Relaxed structures from a DFT study of these cases:
- interstitial S in Co (P63/mmc); ferromagnetic
- a neutral Co vacancy in Co (P63/mmc); ferromagnetic
- S trapped at a vacancy in Co (P63/mmc); ferromagnetic
- S migration by the interstitial mechanism in Co (P63/mmc); ferromagnetic

They can include metastable forms, forms that only their symmetry keeps from distorting, and reference structures, such as a clean host or a free molecule. Many lattices were held, and may come from another functional. Learned potentials proposed many of the starting structures, and made any amorphous part.

A supercell (96 Co and 1 S atoms, net moment 155.4 μB), relaxed in RPBE:
97
Lattice="10.0648 0 0 -5.0324 8.7164 0 0 0 12.1992" pbc="T T T"
Co -0.262 1.708 0.717
Co -3.686 7.637 0.718
Co 4.959 1.435 1.024
Co 7.437 1.452 1.012
Co 3.721 3.579 1.024
Co 6.252 3.611 1.011
Co -1.308 3.702 1.036
Co 1.238 3.65 1.02
Co -2.481 5.734 1.035
Co 4.976 5.716 1.012
Co 0.004 5.814 1.015
Co 2.5 5.802 1.016
Co -1.253 7.965 1.02
Co 1.242 7.982 1.016
Co 3.731 7.967 0.953
Co 2.368 1.368 1.075
S 0.415 0.242 1.913
Co 0.008 2.919 3.047
Co 7.545 2.916 3.049
Co 6.297 5.078 3.049
Co -2.501 7.265 3.047
Co 2.509 7.261 3.049
Co 3.818 0.729 3.06
Co 6.29 0.731 3.053
Co 8.757 0.768 3.111
Co 2.54 2.943 3.06
Co 5.038 2.91 3.056
Co -1.248 5.091 3.065
Co 1.26 5.088 3.055
Co 3.777 5.083 3.053
Co 5.043 7.202 3.111
Co 0.003 7.265 3.055
Co 1.471 0.849 3.505
Co 5.068 1.464 5.098
Co 7.547 1.463 5.093
Co -1.246 3.64 5.079
Co 1.274 3.631 5.094
Co 6.303 3.64 5.083
Co 3.801 3.659 5.098
Co -2.504 5.819 5.079
Co 0.012 5.819 5.09
Co 2.524 5.815 5.081
Co 5.039 5.806 5.093
Co -1.252 8.006 5.094
Co 1.265 7.996 5.081
Co 3.773 7.99 5.096
Co -0.03 1.484 5.193
Co -3.763 7.95 5.193
Co 2.643 1.527 5.282
Co 6.292 0.725 7.123
Co 8.793 0.725 7.137
Co 0.008 2.931 7.129
Co 5.036 2.909 7.129
Co 7.551 2.911 7.103
Co -1.25 5.09 7.099
Co 1.26 5.097 7.109
Co 3.773 5.088 7.123
Co 6.296 5.085 7.103
Co -2.491 7.26 7.129
Co 0.01 7.261 7.11
Co 2.508 7.26 7.101
Co 5.023 7.255 7.137
Co 1.271 0.735 7.155
Co 3.807 0.713 7.163
Co 2.52 2.942 7.163
Co -0.013 1.461 9.13
Co 7.524 1.469 9.139
Co -1.284 3.639 9.12
Co 1.275 3.646 9.143
Co -2.524 5.787 9.12
Co -0.001 5.811 9.14
Co 2.518 5.812 9.142
Co 5.033 5.783 9.139
Co -3.775 7.976 9.13
Co -1.238 7.999 9.143
Co 1.259 7.993 9.142
Co 3.758 7.982 9.106
Co 2.517 1.454 9.171
Co 5.027 1.459 9.17
Co 3.777 3.626 9.17
Co 6.283 3.629 9.156
Co 1.219 0.705 11.129
Co 8.74 0.691 11.085
Co 0.007 2.993 11.056
Co -2.438 7.227 11.057
Co 4.968 7.224 11.085
Co 3.738 0.718 11.205
Co 6.253 0.721 11.182
Co 2.49 2.88 11.205
Co 5.02 2.899 11.189
Co 7.549 2.904 11.18
Co -1.259 5.085 11.157
Co 1.259 5.096 11.175
Co 3.75 5.057 11.182
Co 6.288 5.087 11.18
Co 0.01 7.26 11.175
Co 2.492 7.251 11.176

A supercell (95 Co and 1 S atoms, net moment 156.3 μB), relaxed in RPBE:
96
Lattice="10.0648 0 0 -5.0324 8.7164 0 0 0 12.1992" pbc="T T T"
S -0.017 1.475 1.022
Co 2.534 1.459 1.022
Co 5.03 1.455 1.022
Co 7.526 1.459 1.022
Co 3.777 3.637 1.022
Co 6.283 3.637 1.022
Co -1.276 3.65 1.022
Co 1.272 3.651 1.022
Co -2.519 5.812 1.022
Co -0.002 5.82 1.022
Co 2.515 5.812 1.022
Co 5.03 5.806 1.022
Co -3.77 7.972 1.023
Co -1.255 7.989 1.022
Co 1.25 7.989 1.022
Co 3.765 7.97 1.022
Co 1.263 0.724 3.083
Co 3.776 0.726 3.054
Co 6.284 0.726 3.054
Co 8.797 0.724 3.082
Co -0.003 2.914 3.081
Co 2.524 2.913 3.062
Co 5.03 2.907 3.058
Co 7.536 2.913 3.062
Co -1.261 5.091 3.055
Co 1.256 5.091 3.055
Co 3.771 5.087 3.058
Co 6.288 5.087 3.058
Co -2.515 7.262 3.054
Co -0.003 7.266 3.058
Co 2.51 7.262 3.054
Co 5.03 7.254 3.061
Co -0.003 1.455 5.099
Co 2.514 1.451 5.083
Co 5.03 1.454 5.089
Co 7.545 1.451 5.083
Co -1.258 3.636 5.083
Co 1.253 3.636 5.082
Co 3.771 3.633 5.093
Co 6.288 3.633 5.093
Co -2.519 5.813 5.09
Co -0.003 5.814 5.09
Co 2.513 5.813 5.089
Co 5.03 5.814 5.093
Co -3.774 7.993 5.082
Co -1.26 7.991 5.09
Co 1.254 7.991 5.089
Co 3.769 7.993 5.083
Co 1.258 0.727 7.121
Co 3.772 0.729 7.122
Co 6.288 0.729 7.121
Co 8.802 0.727 7.121
Co -0.002 2.91 7.122
Co 2.512 2.906 7.121
Co 5.03 2.905 7.122
Co 7.548 2.906 7.121
Co -1.261 5.087 7.121
Co 1.256 5.086 7.121
Co 3.77 5.088 7.122
Co 6.29 5.087 7.121
Co -2.519 7.266 7.122
Co -0.003 7.266 7.122
Co 2.514 7.266 7.121
Co 5.03 7.267 7.122
Co -0.003 1.455 9.143
Co 5.03 5.814 9.15
Co 2.514 1.451 9.16
Co 5.03 1.454 9.153
Co 7.545 1.451 9.159
Co -1.258 3.637 9.159
Co 1.253 3.636 9.159
Co 3.771 3.634 9.15
Co 6.289 3.633 9.15
Co -2.518 5.813 9.153
Co -0.002 5.814 9.153
Co 2.514 5.813 9.153
Co -3.774 7.993 9.161
Co -1.259 7.991 9.153
Co 1.254 7.991 9.153
Co 3.769 7.993 9.16
Co 1.261 0.725 11.162
Co 3.776 0.727 11.188
Co 6.283 0.727 11.188
Co 8.797 0.724 11.16
Co -0.002 2.916 11.159
Co 2.523 2.913 11.181
Co 5.03 2.907 11.185
Co 7.536 2.914 11.181
Co -1.261 5.092 11.188
Co 1.256 5.092 11.188
Co 3.771 5.087 11.185
Co 6.288 5.087 11.185
Co -2.515 7.263 11.189
Co -0.003 7.266 11.185
Co 2.51 7.263 11.188
Co 5.03 7.255 11.182
